derived from AMSET without the carriers' screening of phonons (r2SCAN's bands fitted to HSE06's, with spin-orbit coupling), and from the phonons' Boltzmann equation (r2SCAN) gives tetragonal Al2SiTe (space group I-42d) a peak p-type ZT at 600 K with the lattice thermal conductivity scaled from 300 K of 0.205.
derived from AMSET without the carriers' screening of phonons (r2SCAN's bands fitted to HSE06's, with spin-orbit coupling), and from the phonons' Boltzmann equation (r2SCAN+rVV10) gives rhombohedral CsLaTe2 (space group R-3m) a peak p-type ZT at 600 K with the lattice thermal conductivity scaled from 300 K of 0.125.
derived from AMSET without the carriers' screening of phonons (r2SCAN's bands fitted to HSE06's, with spin-orbit coupling), and from the phonons' Boltzmann equation (r2SCAN) predicts that Na3AlP2 (space group Ibam) has a peak p-type ZT at 600 K with the lattice thermal conductivity scaled from 300 K of 0.411.
derived from AMSET without the carriers' screening of phonons (r2SCAN's bands fitted to HSE06's, with spin-orbit coupling), and from the phonons' Boltzmann equation (r2SCAN+rVV10) predicts that monoclinic S4Sn3 (space group C2/m) has a peak p-type ZT at 600 K with the lattice thermal conductivity scaled from 300 K of 0.403.
derived from AMSET without the carriers' screening of phonons (r2SCAN's bands fitted to HSE06's, with spin-orbit coupling), and from the phonons' Boltzmann equation (r2SCAN+rVV10) gives guanajuatite (Bi2Se3) a peak p-type ZT at 600 K with the lattice thermal conductivity scaled from 300 K of 0.57.
derived from AMSET without the carriers' screening of phonons (r2SCAN's bands fitted to HSE06's, with spin-orbit coupling), and from the phonons' Boltzmann equation (r2SCAN) gives monoclinic CdCu2S2SiTe2 (space group C2) a peak p-type ZT at 600 K with the lattice thermal conductivity scaled from 300 K of 0.323.
derived from AMSET without the carriers' screening of phonons (r2SCAN's bands fitted to HSE06's, with spin-orbit coupling), and from the phonons' Boltzmann equation (r2SCAN+rVV10) predicts that rhombohedral CdMgSTe (space group R3m) has a peak p-type ZT at 600 K with the lattice thermal conductivity scaled from 300 K of 0.114.
derived from AMSET without the carriers' screening of phonons (r2SCAN's bands fitted to HSE06's, with spin-orbit coupling), and from the phonons' Boltzmann equation (r2SCAN) gives Ca3SnF2 (space group Pnma) (temperature: 600, bands: hse06, carriers: holes, doping: 19) a peak p-type ZT at 600 K with the lattice thermal conductivity scaled from 300 K of 0.159.
derived from AMSET without the carriers' screening of phonons (r2SCAN's bands fitted to HSE06's, with spin-orbit coupling), and from the phonons' Boltzmann equation (r2SCAN) predicts that CuMg2GaSe4 (space group I-42m) has a peak p-type ZT at 600 K with the lattice thermal conductivity scaled from 300 K of 0.175.
derived from AMSET without the carriers' screening of phonons (r2SCAN's bands fitted to HSE06's, with spin-orbit coupling), and from the phonons' Boltzmann equation (r2SCAN+rVV10) predicts that tetragonal NaRbTe (space group P4/nmm) has a peak p-type ZT at 600 K with the lattice thermal conductivity scaled from 300 K of 0.083.
derived from AMSET without the carriers' screening of phonons (r2SCAN's bands fitted to HSE06's, with spin-orbit coupling), and from the phonons' Boltzmann equation (r2SCAN) predicts that Cu2InAlSeS3 (space group P1) has a peak p-type ZT at 600 K with the lattice thermal conductivity scaled from 300 K of 0.348.
derived from AMSET without the carriers' screening of phonons (r2SCAN's bands fitted to HSE06's, with spin-orbit coupling), and from the phonons' Boltzmann equation (r2SCAN+rVV10) gives tetragonal CdP2Si (space group I-42d) a peak p-type ZT at 600 K with the lattice thermal conductivity scaled from 300 K of 0.259.